First-principles data

* alpha-cristobalite SiO<sub>2</sub> (101) surface carrying 4.9 × 10¹⁴ single silanols/cm², band of the symmetric Si-C stretch of CH3 bonded to Si (mixed with the symmetric Si-O stretch of O bonded to two Si; one mode per cell) at the reacting site before the step O-SiMe3* + ZnEt2 → O-ZnEt* + SiMe3Et (earlier: SiMe3(NMe2) binds at O-H and loses NMe2 as HNMe2), 1.6 nm² per periodic cell: r²SCAN+rVV10 average length of the bonds undergoing the stretching vibration 1.860 Å, longitudinal interatomic force constant (Cartesian IFC) of the bond 15.3 eV/Å²
* ordered Hf<sub>0.5</sub>Zr<sub>0.5</sub>O<sub>2</sub> (#7), Ga-Ta pair (Ga<sub>Hf</sub>–Ta<sub>Hf</sub>), polar orthorhombic phase, Hf and Zr in alternate (001) planes, charge -1, spin 1/2, about C1 symmetry, nucleus: Ta with 7 O at 1.98 to 2.33 Å, part of the defect and with the most spin: PBEsol on HSE06 geometries (remark: transition-metal guests' couplings missed their lab check; much of the isotropic part may be the PAW potential's error; the PAW potential made test molecules' isotropic parts too large; the orbital term is left out, and may be large; the isotropic part lacks core polarization) isotropic hyperfine coupling constant of ¹⁸¹Ta -240 MHz
* amorphous oxide of In and Ga in the atomic ratio 1:1, Ga atom (neighbours O at 1.84, 2.00, 2.00 and 2.05 Å; H at 1.64 Å; nearest metal In at 3.29 Å; 1.64 Å from the defect) at an O vacancy with one H 3.3 Å away (charge -1; as H on metal; the missing O was bonded to 1 In and 2 Ga; the metals nearest to the vacant site are In at 1.5 Å, Ga at 1.7 Å, Ga at 2.7 Å, Ga at 3.5 Å and In at 3.7 Å): HSE06 on r²SCAN geometries (remark: such values missed their lab check; a learned potential made the glass; metals trap two of the electrons, and in HSE06 such forms are almost never as stable as charge +1) nuclear quadrupole coupling constant C_Q of ⁷¹Ga 13.6 MHz, quadrupole asymmetry parameter η 0.71
* cubic Au (#225), solute Y atoms: PBEsol on r²SCAN geometries (remark: the same calculation in r2SCAN missed its lab check on differences between solutes) equilibrium E<sub>a</sub> for diffusion via vacancies, from the ground-state site 1.24 eV
* tetragonal Ti<sub>2</sub>N (#136), Ti-site Pd (Pd<sub>Ti</sub>), chemical potentials bounded by the elemental phases or spontaneous vacancy formation, competing compounds not considered: RPBE on r²SCAN geometries (remark: not checked against measurements) Pd impurity formation energy in the Ti-rich limit, referenced to bulk Pd 2.62 eV, Pd impurity formation energy in the N-rich limit, referenced to bulk Pd 0.84 eV
* cubic ordered Ga<sub>0.75</sub>Al<sub>0.25</sub>P (#215), Al-site Nb (Nb<sub>Al</sub>), ordered alloy: DD-RSH-CAM (remark: a charge may not be stable) upper limit of the stable charge-state range 2 e, q<sub>min</sub> (lowest stable charge state) -1 e
* AlP (F-43m) with Si on 6.25% of the Al sites (1.5×10²¹ cm⁻³), periodic array of neutral dopants, at the undoped r2SCAN lattice, no spin-orbit coupling: DFT (r2SCAN) (remark: not checked against measurements) penetration of the Fermi level into the conduction band of the impurity-free host with as many electrons in a uniform positive background 0.521 eV
* GeCl<sub>3</sub>OH + H<sub>2</sub>O → GeCl<sub>2</sub>(OH)<sub>2</sub> + HCl (gas-phase protonolysis): PW6B95-D3(BJ)//ωB97X-D3(BJ) (remark: the same calculation in ωB97M-V missed its lab check on activation energies) activation enthalpy ΔH‡ at 298 K for the singlet pathway from isolated reactants 67.8 kJ mol⁻¹
* nitrogen vacancy with an added fluorine atom near the interface of Al<sub>2</sub>O<sub>3</sub> deposited on GaN(0001), N-face GaN(000-1)/Al<sub>2</sub>O<sub>3</sub>, interface no. 2, 0.9 Å on the GaN side: hybrid DFT (HSE06) (remark: one site in one model; shallow levels aren't counted) stable charge state at the VBM of GaN 2 e, most stable defect charge when the Fermi energy is at the bottom of the GaN conduction band 0.00 e
* glassy GeSe<sub>2</sub>, one H2O molecule, lowest-energy interstitial site of one cell, centre 2.52 Å from the nearest pristine host atom, shortest contact with the host O···Ge 1.98 Å: r²SCAN on r²SCAN+rVV10 geometries (remark: not checked against measurements; a learned potential made the glass; bonds of the glass change) solution energy E<sub>sol</sub> (gas-phase reference, negative = bound) -0.37 eV
* the aqueous cleavage of the Hf-O bond of Hf(OH)3-OHf(OH)3 (a cluster model of HfO2) by OH⁻, 4 further explicit waters, etchant at 1 mol/L, hydrolysis: r²SCAN-D4/SMD//B3LYP-D4 (remark: this method missed its lab check; the change with temperature is unreliable; the metal has fewer neighbors than in many solids, so may react far more easily than its film; the metal may hold too few waters; ωB97M-V's barriers on metals are below measured ones; forms with a further bridge, which can be much lower, were left out) base-10 logarithm of the per-bond Eyring rate in s⁻¹ at 80 °C and an etchant concentration of 1 mol L⁻¹ 4.7
* additional Cl atom in a-W<sub>64</sub>B<sub>20</sub>N<sub>16</sub>, in one cell, at the highest saddle of the easiest endless path, with nearby atoms W 2.22, W 2.27, W 2.28, W 2.42, W 2.62 Å away, without zero-point energy: RPBE on rescaled r²SCAN geometries (remark: not checked against measurements; a most stable site has a host atom moved to another place, and a lower one may have been missed; for H in metallic glasses such barriers are mostly above the measured ones; a learned potential made the glass) E<sub>a</sub> for diffusion 3.85 eV
* amorphous GeO2, reaction Ge-O + HBr → Ge-Br + H-O of one molecule with one Ge-O bond, at one 1.74 Å bond picked for a low product, with the attacked Ge bonded to 4 O, and the leaving O to 2 Ge at an angle of 136° to the bond: transition-state theory on r²SCAN+rVV10 (remark: not checked against measurements; a learned potential made the glass; the attacked bond doesn't fully break; no tunnelling or back reaction) common logarithm of the preexponential factor A in s⁻¹ (T = 900 °C, zero-point contribution included) 12.1
* one H2 molecule on free-standing monolayer 1H-WS2 with a vacancy of one W and three of its S neighbours (cut from the upper face), bond-broken, chemisorbed state: r²SCAN+rVV10 (remark: the defect has reconstructed, with an atom moved to another site; one such state, which may not be the lowest) magnetic moment from the integrated net spin density 0.00 Bohr magnetons
* amorphous oxide of In and Ga in the atomic ratio 1:2, nearest metal to an H on metal at an O vacancy holding one H (charge +1): DFT (r2SCAN) (remark: such values missed their lab check; a learned potential made the glass; some sites aren't minima in HSE06; some sites include a lasting rearrangement of the glass) mean absolute ⁷¹Ga NQCC (C_Q) across 21 sites where that atom is Ga 22.5 MHz, absolute ⁷¹Ga C_Q (lowest of 21 sites where that metal is Ga) 6.1 MHz, largest absolute ⁷¹Ga NQCC (C_Q) across 21 sites where that atom is Ga 45.6 MHz, SD (1σ) of absolute ⁷¹Ga C_Q values (21 Ga sites) 10.3 MHz, mean absolute ⁷¹Ga quadrupolar coupling constant C_Q for the 13 GaO_3H_1 sites 22.4 MHz, mean absolute ⁷¹Ga quadrupolar coupling constant C_Q for the 8 GaO_4H_1 sites 22.7 MHz
* α-Al2O3 (R-3c), C on Al's site next to La on Al's site, charge 0, C1 symmetry, local vibrational mode: the highest of 3: PBEsol at r²SCAN's lattice (remark: its lab check passed, but had no case like this) harmonic vibrational wavenumber 1292 1/cm
* polar orthorhombic (Pca21) ZrO2 with Sr on 6.25% of the cation sites and W on 6.25% of the cation sites, stress-free, one quasi-random Zr28Sr2W2O64 cell: r²SCAN+rVV10 ECN(O) 3.2, mean bond length around O 2.127 Å
* 3C-SiC (#216), N-H pair (N<sub>C</sub>–H<sub>i</sub>), 3C polytype, charge 0, C2v symmetry, local vibrational mode: the 2nd highest of 4: DFT (r2SCAN) mode kinetic energy fraction on the defect H 0.94, mode kinetic energy fraction on the defect N 0.04, angle of the mode eigenvector to a ⟨100⟩ axis at the defect's hydrogen atom 2 °
* monoclinic HfO2 (P21/c), C on O's site next to Mg on Hf's site, charge +1, spin 1/2, on the O site with 3 Hf at a mean 2.08 Å, about C1 symmetry: hybrid DFT (HSE06) spin population summed over all C atoms 0.60 electrons, spin population summed over all Hf atoms 0.06 electrons, spin population summed over all Mg atoms 0.05 electrons, spin population summed over all O atoms 0.29 electrons
* Ru(0001), with a quarter layer of O in hcp hollows (2×2), band of the C-C stretch of CH bonded to two C and Ru (mixed with the bend of CH bonded to two C and Ru; the 2nd highest in wavenumber of 4 such; 2 modes per cell) at the reacting site after the step RuCp2 → Ru(C5H5)* + C5H5*, 1.0 nm² cell: r²SCAN+rVV10 (remark: the product may have lower forms) average length of the bonds undergoing the stretching vibration 1.449 Å, longitudinal interatomic force constant (Cartesian IFC) of the bond 23.9 eV/Å², relative weight of the specified vibration in the band 61 %
* uncovered (111) face of rhodium, band of the symmetric Rh-N stretch of NH bonded to N and two Rh (mixed with the skeletal bend at NH bonded to N and two Rh; skeletal bend at Rh bonded to N and 9 Rh; one mode per cell) at the reacting site after the step N2H4 → NHNH2* + H* (N2H4 dissociates at a bond to H), 1.0 nm² per periodic cell: r²SCAN+rVV10 (remark: the product may have lower forms) average length of the bonds undergoing the stretching vibration 2.062 Å, longitudinal interatomic force constant (Cartesian IFC) of the bond 6.7 eV/Å², relative weight of the specified vibration in the band 45 %
* amorphous oxide of Ga and Zn in the atomic ratio 2:1, H atom (neighbours Ga at 1.68 Å (which has 4 O), Zn at 1.71 Å (3 O); nearest O at 2.60 and 2.63 Å) at an O vacancy holding one H (charge +1; as H on metal; the missing O was bonded to 2 Ga and 1 Zn; nearest metals Ga at 1.7 Å, Zn at 1.8 Å, Ga at 3.0 Å, Zn at 3.3 Å and Ga at 3.5 Å): LAK on r²SCAN geometries (remark: such values missed their lab check, which had only other elements; a learned potential made the glass) ²H quadrupolar coupling constant (C_Q) 0.076 MHz, quadrupole asymmetry parameter η 0.23
* Si-centred dangling bond with mixed Si₂Ge back-bonding near SiO<sub>2</sub> on Si-strained Si<sub>0.5</sub>Ge<sub>0.5</sub>(001), 0.8 Å into the Si0.5Ge0.5 from interface 2, total charge 0, reaction: Si• + HCl → Si-Cl + H: LC-ωPBE (remark: one path at one site in one model; not checked against measurements) reaction energy at infinite separation of reactants and products 1.10 eV
* cubic TiC (#225), Rh diffusing by the vacancy mechanism, C-substitutional, in a pair with V_C, rich limits at Δμ<sub>i</sub> = 0 or zero vacancy formation energy, whichever is reached first, without other compounds: DFT (r2SCAN) (remark: this method missed its lab check; diffusion in real samples may be far faster) E<sub>a</sub> for diffusion, equilibrium c<sub>v</sub>, Ti-rich 2.16 eV, E<sub>a</sub> for diffusion, equilibrium c<sub>v</sub>, C-rich 2.96 eV
* reaction HfSi(s) + SiH4(g) → HfSi2(s) + 2 H2(g): optB88-vdW//rev-vdW-DF2 (remark: not checked against measurements) E<sub>elec</sub>(products) − E<sub>elec</sub>(reactants) -0.16 eV, free energy of reaction, ΔG<sub>r</sub>, at 200 °C and a partial pressure of 1 bar for each gas -0.69 eV, free energy of reaction, ΔG<sub>r</sub>, at 300 °C and a partial pressure of 1 bar for each gas -0.79 eV, free energy of reaction, ΔG<sub>r</sub>, at 400 °C and a partial pressure of 1 bar for each gas -0.89 eV
* amorphous Ga2O3, O atom (of those within 4 Å) whose 1s level changes most at interstitial H (charge -1): r²SCAN ΔSCF (remark: not checked against measurements; a learned potential made the glass; some sites aren't minima in HSE06; some sites include a lasting rearrangement of the glass; most sites probably have a lower form) O 1s XPS BE shift variability between sites (1 SD, n = 33) 0.47 eV
* amorphous In-Ga-Zn oxide (In:Ga:Zn = 2:3:1), O atom (bonded to 2 In and 1 Ga; 3.29 Å from the defect) at an O vacancy holding one H (charge -1; as H on metal; the missing O was bonded to 2 In and 2 Ga; nearest metals In at 1.6 Å, In at 2.1 Å, Ga at 2.2 Å, Ga at 2.3 Å and Zn at 3.4 Å): HSE06 on r²SCAN geometries (remark: such values missed their lab check; a learned potential made the glass; metals trap two of the electrons, and in HSE06 such forms are almost never as stable as charge +1) NQCC C_Q for ¹⁷O 4.10 MHz
* La_Mo point defect in suspended monolayer 2H-MoTe<sub>2</sub>: r²SCAN+rVV10 (remark: such values missed their lab check) donor level (+/0) above E<sub>v</sub> -0.23 eV, donor level (+/0) below E<sub>c</sub> 1.41 eV, position of the +1/0 defect transition level relative to E<sub>vac</sub> -5.31 eV, acceptor level (0/−) above E<sub>v</sub> 0.59 eV, acceptor level (0/−) below E<sub>c</sub> 0.58 eV, position of the 0/-1 defect transition level relative to E<sub>vac</sub> -4.48 eV
* reaction Cu(acac)2(g) + H2(g) → Cu(s) + Hacac(g) + CH3CCH(g) + CH2CO(g) + H2O(g), Hacac: acetylacetone (enol), acac: acetylacetonate: ωB97M-V with measured sublimation enthalpies (remark: this method missed its lab check) ΔH<sub>rxn</sub>(298 K) 2.11 eV
* amorphous oxide of In and Zn in the atomic ratio 1:1, Zn atom (neighbours O at 1.94, 2.03 and 2.03 Å; H at 1.68 Å; nearest metal In at 2.94 Å; 1.68 Å from the defect) at an O vacancy holding one H (charge 0; as H on metal; the missing O was bonded to 2 In and 1 Zn; nearest metals Zn at 1.9 Å, In at 2.1 Å, In at 2.9 Å, In at 3.2 Å and In at 3.4 Å): HSE06 on r²SCAN geometries (remark: not checked against measurements; a learned potential made the glass; it may ionize in a larger cell; the isotropic part lacks core polarization; this form is never the stable one in HSE06) zinc-67 isotropic hyperfine constant 17.7 MHz, ⁶⁷Zn hyperfine principal value (smallest in magnitude) 16.4 MHz, principal ⁶⁷Zn HFCC (middle in magnitude) 16.6 MHz, principal ⁶⁷Zn hyperfine coupling constant of largest magnitude 20.1 MHz
* metal-insulator-metal stack (amorphous SiO<sub>2</sub>, Ru(0001) electrodes, O excess of 1.1 atoms/nm²), added Si atom (bonded to 9 Ru at 2.48 to 2.82 Å; in the electrode's outer plane) at Si on Ru's site (in the electrode's outer plane) in a stack: LAK ΔSCF on r²SCAN geometries (remark: atoms' shifts narrowly missed their lab check; one small model of the interface; the shift's zero is unsure by a few tenths of an eV; the frozen core made Si's shifts 12% too large in test molecules) E<sub>B</sub>(Si 2p) − ⟨E<sub>B</sub>⟩(Si 2p in defect-free amorphous SiO<sub>2</sub>, 3–5.5 Å from the metal) -4.23 eV
* gaseous [CuH]2, name: copper monohydride dimer: binary-encounter-Bethe (BEB) theory on G0W0 levels//ωB97X-D3(BJ) (remark: not checked against measurements) total electron ionization (EI) cross-section maximum 9.17 Å², electron impact energy at maximum σ<sub>ion</sub> 118 eV